According to B3LYP-D4/C-PCM, the aqueous cleavage of the Si-N bond of Si(NH2)2F-NHSiH3 (a cluster model of silicon nitride) by OH⁻ with N(CH3)4⁺ (3 further explicit waters, etchant at 1 mol/L, its parts already together, associative path) (remark: this method missed its lab check; probably overstates the barrier, as another protonated group would leave first; ωB97M-V's Si-N barriers are far below those from measured etch rates) has a free energy rise between the two structures that determine the ωB97M-V barrier (25 °C) of 55.7 kJ/mol. At the B3LYP-D4/C-PCM level, the aqueous Si(SiH3)3–Cl + F⁻ reaction (Si–Cl scission, cluster model of Si after halogen etching) (no further explicit waters, etchant at 1 mol/L, direct path with no adduct) (remark: this method missed its lab check; rough, as its top isn't a saddle; with so few waters the separated reactants lie too high, so the etchant seems too reactive) shows a free energy rise between the two structures that determine the ωB97M-V barrier (25 °C) of 23.4 kJ/mol. According to B3LYP-D4/C-PCM, the reaction Si(SiH3)F2-SiH3 + HF (Si-Si cleavage, aqueous, Si cluster model) (associative pathway, 6 additional explicit waters, etchant concentration 1 mol/L) (remark: this method missed its lab check; B3LYP-D4 and ωB97M-V disagree, so the saddle may be misplaced) has a free energy rise between the two structures that determine the ωB97M-V barrier (25 °C) of 106.4 kJ/mol. At the B3LYP-D4/C-PCM level, Si-H scission by OH⁻ (aq., Si(OSiH3)2(SiH3)-H cluster for native Si oxide) (associative pathway, 3 additional explicit waters, etchant concentration 1 mol/L) (remark: this method missed its lab check) shows a free energy rise between the two structures that determine the ωB97M-V barrier (25 °C) of 46.5 kJ/mol. At the B3LYP-D4/C-PCM level, Si-N bond scission by aqueous H3PO4 in Si(NH2)2F-NHSiH3 (a model cluster for Si3N4) (associative pathway, 6 additional explicit waters, etchant concentration 1 mol/L) (remark: this method missed its lab check; probably overstates the barrier, as another protonated group would leave first; ωB97M-V's Si-N barriers are far below those from measured etch rates) shows a free energy rise between the two structures that determine the ωB97M-V barrier (25 °C) of 34.5 kJ/mol. At the B3LYP-D4/C-PCM level, the aqueous cleavage of the Hf-N bond of Hf(NH2)3-NHHf(NH2)3 (a cluster model of a nitrogen-rich nitride of Hf) by acid hydrolysis with H3O⁺ (reactants plus 3 explicit H2O, etchant conc. 1 M, hydrolysis route) (remark: this method missed its lab check; the metal has fewer neighbors than in many solids, so may react far more easily than its film; the metal may hold too few waters; ωB97M-V's barriers on metals are below measured ones; forms with a further bridge, which can be much lower, were left out) shows a free energy rise between the two structures that determine the ωB97M-V barrier (25 °C) of 26.2 kJ/mol. At the B3LYP-D4/C-PCM level, the aqueous cleavage of the Si-O bond of Si(CH3)(OCH3)(CH2OC(O)(C(CH3)(=CH2)))-OCH3 by acid hydrolysis with H3O⁺ (3 further explicit waters, etchant at 1 mol/L, associative path) (remark: this method missed its lab check; probably too high, as the hydronium must stay beside the bond) shows a free energy rise between the two structures that determine the ωB97M-V barrier (25 °C) of 72.2 kJ/mol. At the B3LYP-D4/C-PCM level, the aqueous Si(OH)3-CH2SiH3 + H2O reaction (Si–C cleavage, cluster model of SiC or SiCO) (associative mechanism, in pure water, 3 extra water molecules treated explicitly) (remark: this method missed its lab check) shows a free energy rise between the two structures that determine the ωB97M-V barrier (25 °C) of 194.8 kJ/mol. According to B3LYP-D4/C-PCM, the aqueous cleavage of the P-O bond of PO(OH)2-OSi(OH)3 (a cluster model of phosphosilicate glass) by water (helped by H3PO4) (associative pathway, 3 additional explicit waters, etchant concentration 1 mol/L) (remark: this method missed its lab check) has a free energy rise between the two structures that determine the ωB97M-V barrier (25 °C) of 93.7 kJ/mol. At the B3LYP-D4/C-PCM level, the aqueous cleavage of the Si-C bond of Si(OH)3-CH2CH2SiH3 (a cluster model of SiC or SiCO) by water (3 further explicit waters, in pure water, direct path with no adduct) (remark: this method missed its lab check) shows a free energy rise between the two structures that determine the ωB97M-V barrier (25 °C) of 218.5 kJ/mol. At the B3LYP-D4/C-PCM level, the Ge–Si bond-breaking reaction in the etching of SiGe by aqueous OH⁻ with N(CH3)4⁺, modeled by the Ge(SiH3)(OH)2-SiH3 cluster (explicit solvation by 3 extra waters, 1 molar etchant in preassociated form, associative channel) (remark: this method missed its lab check; ωB97M-V's barriers for Ge and SiGe are far above those from measured etch rates) shows a free energy rise between the two structures that determine the ωB97M-V barrier (25 °C) of 79.4 kJ/mol. At the B3LYP-D4/C-PCM level, the wet chemical oxidation of the Si-Si bond in silicon (cluster model Si(SiH3)F2-SiH3) by aqueous HO2⁻ (3 additional explicit water molecules, 1 M etchant, stepwise oxidation) (remark: this method missed its lab check) shows a free energy rise between the two structures that determine the ωB97M-V barrier (25 °C) of 18.2 kJ/mol. According to B3LYP-D4/C-PCM, aqueous Si-F bond hydrolysis in the fluorinated SiO2 cluster model Si(OSiH3)3-F with H3PO4 assistance (associative pathway, 3 additional explicit waters, etchant concentration 1 mol/L) (remark: this method missed its lab check) has a free energy rise between the two structures that determine the ωB97M-V barrier (25 °C) of 71.1 kJ/mol. At the B3LYP-D4/C-PCM level, F⁻-induced Si–O bond scission in the SiO2 model cluster Si(OH)3-OSiH3 in water (associative pathway, 6 additional explicit waters, etchant concentration 1 mol/L) (remark: this method missed its lab check) shows a free energy rise between the two structures that determine the ωB97M-V barrier (25 °C) of 66.2 kJ/mol. According to B3LYP-D4/C-PCM, the aqueous cleavage of the Al-N bond of Al(OH)2(H2O)-NHAl(OH)2(H2O) (a cluster model of AlN) by HCl (3 further explicit waters, etchant at 1 mol/L, its parts already together, a path on which the metal first binds the new group) (remark: this method missed its lab check; the metal has fewer neighbors than in many solids, so may react far more easily than its film; the metal may hold too few waters; ωB97M-V's barriers on metals are below measured ones; forms with a further bridge, which can be much lower, were left out) has a free energy rise between the two structures that determine the ωB97M-V barrier (25 °C) of 55.6 kJ/mol. According to B3LYP-D4/C-PCM, Zr–O bond cleavage in Zr(OH)3-OZr(OH)3 (a cluster model of ZrO2) by H3PO4 in aqueous solution (3 additional explicit waters, etchant concentration 1 mol/L, via initial coordination of the entering group to the metal) (remark: this method missed its lab check; the metal has fewer neighbors than in many solids, so may react far more easily than its film; the metal may hold too few waters; ωB97M-V's barriers on metals are below measured ones; forms with a further bridge, which can be much lower, were left out) has a free energy rise between the two structures that determine the ωB97M-V barrier (25 °C) of 56.6 kJ/mol. According to B3LYP-D4/C-PCM, the reaction of the OH⁻ anion with Ge(OH)3–SnH3 (model compound for GeSn) that cleaves the Ge–Sn linkage in water (associative pathway, 3 additional explicit waters, etchant concentration 1 mol/L) (remark: this method missed its lab check) has a free energy rise between the two structures that determine the ωB97M-V barrier (25 °C) of 84.7 kJ/mol. According to B3LYP-D4/C-PCM, Y–O bond cleavage in Y(OH)2(H2O)-OY(OH)2(H2O) (a cluster model of Y2O3) by HF in aqueous solution (3 additional explicit waters, etchant concentration 1 mol/L, via initial coordination of the entering group to the metal) (remark: this method missed its lab check; the metal has fewer neighbors than in many solids, so may react far more easily than its film; the metal may hold too few waters; ωB97M-V's barriers on metals are below measured ones; forms with a further bridge, which can be much lower, were left out) has a free energy rise between the two structures that determine the ωB97M-V barrier (25 °C) of 34.4 kJ/mol. At the B3LYP-D4/C-PCM level, the aqueous cleavage of the Ge-O bond of Ge(OH)3-OSiH3 (a cluster model of SiGe's oxide) by two HF (3 further explicit waters, etchant at 1 mol/L, its parts already together, associative path) (remark: this method missed its lab check) shows a free energy rise between the two structures that determine the ωB97M-V barrier (25 °C) of 35.7 kJ/mol. According to B3LYP-D4/C-PCM, the reaction of the HF2⁻ anion with GeH(GeH3)2–SiH3 (model compound for SiGe) that cleaves the Ge–Si linkage in water (1 M etchant, +3 explicit H2O, direct reaction, no adduct formed) (remark: this method missed its lab check; ωB97M-V's barriers for Ge and SiGe are far above those from measured etch rates) has a free energy rise between the two structures that determine the ωB97M-V barrier (25 °C) of 184.3 kJ/mol. At the B3LYP-D4/C-PCM level, F⁻-induced Al–O bond scission in the Al2O3 model cluster AlF2(H2O)-OAl(OH)2(H2O) in water (3 additional explicit waters, etchant concentration 1 mol/L, via initial coordination of the entering group to the metal) (remark: this method missed its lab check; the metal has fewer neighbors than in many solids, so may react far more easily than its film; the metal may hold too few waters; ωB97M-V's barriers on metals are below measured ones; forms with a further bridge, which can be much lower, were left out) shows a free energy rise between the two structures that determine the ωB97M-V barrier (25 °C) of 37.5 kJ/mol. According to B3LYP-D4/C-PCM, the aqueous cleavage of the Si-Si bond of SiH2(SiH3)-SiH3 (a cluster model of silicon) by OH⁻ with N(CH3)4⁺ (3 further explicit waters, etchant at 1 mol/L, its parts already together, associative path) (remark: this method missed its lab check) has a free energy rise between the two structures that determine the ωB97M-V barrier (25 °C) of 59.8 kJ/mol. At the B3LYP-D4/C-PCM level, Ge(GeH3)(OH)2-H oxidation at the Ge-H bond (Ge cluster model, oxidant: HO2⁻, solvent: water) (3 additional explicit water molecules, 1 M etchant, stepwise oxidation) (remark: this method missed its lab check; ωB97M-V's barriers for Ge and SiGe are far above those from measured etch rates) shows a free energy rise between the two structures that determine the ωB97M-V barrier (25 °C) of 93.2 kJ/mol. At the B3LYP-D4/C-PCM level, the aqueous cleavage of the Si-O bond of Si(C3H7)(OH)2-OSiH3 (a cluster model of a low-k film or a silane's monolayer) by OH⁻ (associative pathway, 3 additional explicit waters, etchant concentration 1 mol/L) (remark: this method missed its lab check) shows a free energy rise between the two structures that determine the ωB97M-V barrier (25 °C) of 76.4 kJ/mol. At the B3LYP-D4/C-PCM level, the aqueous cleavage of the Si-N bond of Si(OPO(OH)2)(OH)2-NHSiH3 (a cluster model of nitride in phosphoric acid) by water (associative mechanism, in pure water, 3 extra water molecules treated explicitly) (remark: this method missed its lab check; ωB97M-V's Si-N barriers are far below those from measured etch rates) shows a free energy rise between the two structures that determine the ωB97M-V barrier (25 °C) of 41.4 kJ/mol. At the B3LYP-D4/C-PCM level, the Si–C bond-breaking reaction of Si(OH)3-CH2SiH3 (a cluster modeling SiC or SiCO) with F⁻ in water (associative pathway, 2 additional explicit waters, etchant concentration 1 mol/L) (remark: this method missed its lab check) shows a free energy rise between the two structures that determine the ωB97M-V barrier (25 °C) of 144.8 kJ/mol. According to B3LYP-D4/C-PCM, Si-Si bond oxidation by peracetic acid in water (Si cluster model Si(SiH3)2F-SiH3) (3 additional explicit water molecules, 1 M etchant, stepwise oxidation) (remark: this method missed its lab check) has a free energy rise between the two structures that determine the ωB97M-V barrier (25 °C) of 66.8 kJ/mol. At the B3LYP-D4/C-PCM level, the reaction of the HF2⁻ anion with Sc(OH)2(H2O)–NHSc(OH)2(H2O) (model compound for ScN) that cleaves the Sc–N linkage in water (3 additional explicit waters, etchant concentration 1 mol/L, via initial coordination of the entering group to the metal) (remark: this method missed its lab check; the metal has fewer neighbors than in many solids, so may react far more easily than its film; the metal may hold too few waters; ωB97M-V's barriers on metals are below measured ones; forms with a further bridge, which can be much lower, were left out) shows a free energy rise between the two structures that determine the ωB97M-V barrier (25 °C) of 46.4 kJ/mol. According to B3LYP-D4/C-PCM, the rupture of the boron–oxygen bond of B(OH)F–OSi(OH)3, a molecular model of borosilicate glass, through H3O⁺-mediated acid hydrolysis in water (associative pathway, 3 additional explicit waters, etchant concentration 1 mol/L) (remark: this method missed its lab check; probably too high, as the hydronium must stay beside the bond) has a free energy rise between the two structures that determine the ωB97M-V barrier (25 °C) of 51.1 kJ/mol. According to B3LYP-D4/C-PCM, Si-Si bond cleavage in SiH2(OH)-Si(SiH3)3 (a cluster model of silicon) by HF2⁻ in aqueous solution (associative pathway, 3 additional explicit waters, etchant concentration 1 mol/L) (remark: this method missed its lab check) has a free energy rise between the two structures that determine the ωB97M-V barrier (25 °C) of 58.5 kJ/mol. According to B3LYP-D4/C-PCM, the aqueous oxidation of the Ge-Si bond of GeH2(SiH3)-SiH3 (a cluster model of SiGe) by peracetic acid with HF (1 mol dm⁻³ preassociated etchant, 3 further water molecules treated explicitly, oxidation in one elementary step) (remark: this method missed its lab check; ωB97M-V's barriers for Ge and SiGe are far above those from measured etch rates) has a free energy rise between the two structures that determine the ωB97M-V barrier (25 °C) of 100.6 kJ/mol. At the B3LYP-D4/C-PCM level, the aqueous cleavage of the In-N bond of In(OH)F(H2O)-NHIn(OH)2(H2O) (a cluster model of InN) by HF with H3O⁺ (3 further explicit waters, etchant at 1 mol/L, its parts already together, a path on which the metal first binds the new group) (remark: this method missed its lab check; the metal has fewer neighbors than in many solids, so may react far more easily than its film; the metal may hold too few waters; ωB97M-V's barriers on metals are below measured ones; forms with a further bridge, which can be much lower, were left out) shows a free energy rise between the two structures that determine the ωB97M-V barrier (25 °C) of 78.1 kJ/mol.